DFT results

1. gas-phase reaction Mo(CO)5 + C6H5OH → MoH(OC6H5)(CO)5, second reactant: a molecular model of a phenolic hydroxyl; surface modeled: an oxidised carbon mask, or a resist: ωB97M-V//ωB97X-D3(BJ) (remark: not checked against measurements; the product's new H bridges the metal and a ligand's carbon) reaction enthalpy at 298 K 18.9 kJ/mol, Gibbs energy of reaction at 100 °C and 1 bar 82.0 kJ/mol, Gibbs energy of reaction at 200 °C and 1 bar 100.0 kJ/mol, Gibbs energy of reaction at 300 °C and 1 bar 117.9 kJ/mol, Gibbs energy of reaction at 400 °C and 1 bar 135.8 kJ/mol
2. low-density SiO2 glass, reaction Si-O + H2O → Si-OH + H-O of one molecule with one Si-O bond, single typical site: bond length 1.63 Å, Si under attack with 4 O neighbors, departing O with 2 Si neighbors and a bond angle of 136°: transition-state theory on r²SCAN+rVV10 (remark: not checked against measurements; the glass is a bond-switching model; no tunnelling or back reaction) log10 of the prefactor in s⁻¹ (including the zero-point term, 25 °C) 14.1, log10 of the rate constant in s⁻¹ (once the molecule is beside the bond, 400 °C) 2.5, log10 of the rate per bond in s⁻¹ (in equilibrium with the gas at 1 bar, 400 °C) -5.0, log10 of the prefactor in s⁻¹ (including the zero-point term, 400 °C) 13.2, log10 of the rate constant in s⁻¹ (once the molecule is beside the bond, 900 °C) 6.8, log10 of the rate per bond in s⁻¹ (in equilibrium with the gas at 1 bar, 900 °C) -0.7